Calculations on Pb on Mo's site in 3R-MoS2 in R3m with r2SCAN+rVV10 (remark: this charge state isn't settled) yield a nearest-neighbor Pb-S distance (charge state 0) of 2.60 Å and a distance of the Pb atom from the lattice site, charge 0 of 0.06 Å.